DFT results

ZnCuAs(0001) surface (P-3m1, trigonal) (14.4 Å thick layer) was studied in WC, where its work function equals 5.0 eV.
Within HSE06, Pt2YSi(100) surface (Pnma, orthorhombic) (10.9 Å thick layer) is found to have a work function of 4.8 eV.